Computed values

We ran r2SCAN on rhombohedral ordered SrS0.5Te0.5 (No. 166) and found that its volume is 32.3 Å³ per atom.